Simulation summary

At the r²SCAN + spin-orbit coupling level, C<sub>8</sub>H<sub>15</sub>N<sub>3</sub>O<sub>2</sub>S in P-1, #2 shows a spin splitting ΔE<sub>VB</sub> of 0.00 meV, a valence-band spin-splitting coefficient α of 0.00 eV Å, an energy separation of the spin-split conduction bands of 0.00 meV and a conduction band spin splitting parameter α<sub>c</sub> of 0.00 eV Å.

At the r²SCAN+rVV10 level, Y2SnTe in I41/amd shows a L* of 68, a CIELAB a* of 0.00, a CIELAB yellow-blue coordinate b* of 2 and a colour coordinate C* (CIELAB) of 2.

At the r²SCAN+rVV10 shifted to the HSE06 gap level, C<sub>8</sub>H<sub>13</sub>I<sub>2</sub>NO in P2<sub>1</sub>, #4 shows a b-axis refractive index at 589 nm of 1.67, an index of refraction at 589 nm along a principal axis tilted 35° from a of 1.77 and a refractive index at 589 nm at 41° to the c axis of 2.01.

According to DFT-r2SCAN, Ca<sub>3</sub>GaN<sub>3</sub> in R3m, #160 has a m<sub>e</sub>* (DOS) of 0.30 m0, an effective density of states in the conduction band at 300 K of 4.2e+18 cm^-3, an E<sub>CB2</sub> − E<sub>CB1</sub> of 2.34 eV, a hole effective mass m<sub>h</sub>* of 4.6 m0, a density of states effective mass of holes of 11 m0 and a hole effective density of states (Nv) at 300 K of 9.1e+20 cm^-3.

According to DFT-r2SCAN, CmSiS3 in P21/c has an average Bader charge of Cm of 1.93 e, a ⟨q<sub>Bader</sub>⟩(Si) of 2.02 e and a ⟨q<sub>Bader</sub>⟩(S) of -1.32 e.

According to r²SCAN + spin-orbit coupling, Rb2IBr in R-3m has a spin splitting ΔE<sub>VB</sub> of 0.00 meV, a valence-band spin-splitting coefficient α of 0.00 eV Å, an energy separation of the spin-split conduction bands of 0.00 meV and a conduction band spin splitting parameter α<sub>c</sub> of 0.00 eV Å.

At the DFT-r2SCAN level, Y<sub>3</sub>Rh in Cmcm, #63 shows a magnetization M of 0.2 μ_B/atom.

At the r²SCAN + spin-orbit coupling level, GaAl2Sb3 in Cc shows a spin-orbit split-off energy of 0.67 eV, a spin splitting ΔE<sub>VB</sub> of 0.00 meV, an energy separation of the spin-split conduction bands of 8 meV and a conduction band spin splitting parameter α<sub>c</sub> of 0.42 eV Å.

At the DFT-r2SCAN level, NbV2Rh in Ama2 shows an elastic constant C<sub>44</sub> of 140 GPa, an elastic constant C<sub>55</sub> of 81.7 GPa and an elastic constant C<sub>66</sub> of 82.7 GPa.

According to DFT-r2SCAN, ScTi<sub>3</sub>Rh<sub>12</sub> in P4/mmm, #123 has a product of resistivity and electron mean free path along the least favourable axis of 9.83 ×10⁻¹⁶ Ω m².

According to r²SCAN + spin-orbit coupling, Cs4GaBr7 in C2 has a r2SCAN E<sub>g</sub> w/ SOC of 2.91 eV.

At the DFT-r2SCAN level, ordered IrIn<sub>0.2</sub>Ga<sub>0.8</sub> in P4/mmm, #123 (remark: metallic, and in good metals electrons carry most of the heat) shows a Pugh's ratio B/G of 2.92, a longitudinal elastic wave velocity (v<sub>l</sub>) of 4.64 km s⁻¹, a transverse elastic wave velocity v<sub>t</sub> of 2.25 km s⁻¹, an average speed of sound of 2.53 km s⁻¹, a Debye temp. of 309 K and a minimum lattice thermal conductivity of 0.86 W/(m·K).

According to r²SCAN+rVV10, PaOAt<sub>3</sub> in C2/m, #12 has an EFG V<sub>zz</sub> (O) of 0.43 ×10²¹ V/m², an electric field gradient asymmetry η at the oxygen nucleus of 0.54, a size of the O NMR quadrupolar coupling C<sub>Q</sub> of 0.267 MHz and a maximum oxygen nuclear quadrupole resonance (NQR) frequency of 0.076 MHz.

According to DFT-r2SCAN, ScNiAl<sub>4</sub> in Pmma, #51 has a ⟨q<sub>Bader</sub>⟩(Sc) of 1.42 e, a ⟨q<sub>Bader</sub>⟩(Ni) of -4.18 e and a ⟨q<sub>Bader</sub>⟩(Al) of 0.69 e.

At the DFT-r2SCAN level, Sr<sub>2</sub>MgCu<sub>2</sub> in Immm, #71 shows an EFG V<sub>zz</sub> (Sr) of 2.66 ×10²¹ V/m², an electric field gradient asymmetry η at the strontium nucleus of 0.12, a size of the Sr NMR quadrupolar coupling C<sub>Q</sub> of 19.7 MHz, a maximum strontium nuclear quadrupole resonance (NQR) frequency of 3.27 MHz, an EFG V<sub>zz</sub> (Mg) of 1.05 ×10²¹ V/m² and an electric field gradient asymmetry η at the magnesium nucleus of 0.68.

At the DFT-HSE06 level, UTaO<sub>5</sub> in P222<sub>1</sub>, #17 shows a maximum absolute site-projected moment within U spheres of 0.86 μ_B.

At the r²SCAN+rVV10 level, Sr<sub>14</sub>Sn<sub>3</sub>P<sub>12</sub> in R3, #146 shows a bulk elastic modulus of 46 GPa.

At the DFT-r2SCAN level, La<sub>10</sub>Ge<sub>4</sub>N<sub>3</sub> in I4/mmm, #139 shows an unscreened plasma frequency of 3.00 eV, a root-mean-square Fermi velocity of 3.89 ×10⁵ m/s, a bulk resistivity × electron mean free path of 22.2 ×10⁻¹⁶ Ω m², a lowest plasma frequency ω<sub>p</sub> of 1.97 eV, a ħω_p (max) of 3.40 eV and a resistivity × MFP along the best axis of 17.9 ×10⁻¹⁶ Ω m².

At the DFT-r2SCAN level, Rb3TiOF5 in I4mm shows a closest Ti–O contact distance of 1.70 angstrom, a closest Ti–F contact distance of 1.93 angstrom and a closest Rb–F contact distance of 2.61 angstrom.

According to DFT-r2SCAN, SbPO<sub>4</sub> in Cmcm, #63 has a VB1–VB2 splitting of 0.00 eV.

At the DFT-r2SCAN level, Ag<sub>4</sub>In<sub>2</sub>Al in Cm, #8 shows an elastic constant C<sub>46</sub> of 7.3 GPa.

According to DFT-r2SCAN, Mn<sub>2</sub>Co<sub>4</sub>GaSi in R-3m, #166 has a product of resistivity and electron mean free path along the least favourable axis of 17.2 ×10⁻¹⁶ Ω m² and a charge-current spin polarization P<sub>j</sub> of 86 %.

At the DFT-r2SCAN level, PrNiGa in Pnma, #62 shows a ⟨q<sub>Bader</sub>⟩(Pr) of 1.28 e, a ⟨q<sub>Bader</sub>⟩(Ni) of -0.79 e and a ⟨q<sub>Bader</sub>⟩(Ga) of -0.49 e.

According to r²SCAN + spin-orbit coupling, Na<sub>2</sub>MgZrSe<sub>4</sub> in P2/m, #10 has a spin splitting ΔE<sub>VB</sub> of 0.00 meV, a valence-band spin-splitting coefficient α of 0.00 eV Å, an energy separation of the spin-split conduction bands of 0.00 meV and a conduction band spin splitting parameter α<sub>c</sub> of 0.00 eV Å.

According to r²SCAN+rVV10, ordered InSb<sub>0.25</sub>As<sub>0.75</sub> in P-43m, #215 has a Pugh's ratio B/G of 2.11, a longitudinal elastic wave velocity (v<sub>l</sub>) of 4.01 km s⁻¹, a transverse elastic wave velocity v<sub>t</sub> of 2.16 km s⁻¹, an average speed of sound of 2.41 km s⁻¹, a Debye temp. of 232 K and a minimum lattice thermal conductivity of 0.48 W/(m·K).

At the DFT-r2SCAN level, YSc<sub>5</sub>Al<sub>4</sub> in P4/mmm, #123 shows a fractional change in magnetic moment per fractional change in volume of 3.17 and a bulk modulus of 69.0 GPa.

According to DFT-r2SCAN, CaAuGa<sub>2</sub>Al in Imm2, #44 has an unscreened plasma frequency of 5.44 eV, a root-mean-square Fermi velocity of 8.29 ×10⁵ m/s, a bulk resistivity × electron mean free path of 14.6 ×10⁻¹⁶ Ω m², a lowest plasma frequency ω<sub>p</sub> of 5.11 eV, a ħω_p (max) of 5.69 eV and a resistivity × MFP along the best axis of 13.9 ×10⁻¹⁶ Ω m².

At the r²SCAN+rVV10 level, NbC<sub>2</sub>H<sub>6</sub>SeCl<sub>5</sub> in Cmc2<sub>1</sub>, #36 shows a ⟨q<sub>Bader</sub>⟩(Nb) of 2.38 e, a ⟨q<sub>Bader</sub>⟩(C) of -0.24 e, a ⟨q<sub>Bader</sub>⟩(H) of 0.08 e, a ⟨q<sub>Bader</sub>⟩(Se) of 0.20 e and a ⟨q<sub>Bader</sub>⟩(Cl) of -0.52 e.

At the r²SCAN+rVV10 level, C<sub>16</sub>H<sub>10</sub>N<sub>4</sub> in P2<sub>1</sub>/c, #14 shows a C 2p orbital occupancy per atom of 2.7, a mean energy of the filled carbon 2p states measured from the valence band edge of -4.92 eV, a H 1s orbital occupancy per atom of 0.7, a mean energy of the filled hydrogen 1s states measured from the valence band edge of -5.70 eV, a N 2p orbital occupancy per atom of 3.5 and a mean energy of the filled nitrogen 2p states measured from the valence band edge of -3.71 eV.

At the DFT-r2SCAN level, HfNb<sub>4</sub>Mo<sub>5</sub> in P4/mmm, #123 shows a density of states at the Fermi level of 0.79 per eV per atom.

According to DFT-HSE06, KMgPuCl6 in P-31c has a computed direct gap E<sub>g</sub>^dir of 3.67 eV.

At the r²SCAN+U level, Rb3MgMn2F9 in P-3m1 shows a volume of 15 Å³ per atom.